Calculated properties

Ir2MgSn2 [P-3m1, trigonal], (11-20) biaxial strain, ε = -1.5% by r²SCAN (remark: without LO-TO splitting) → ω_max(Γ) 316 1/cm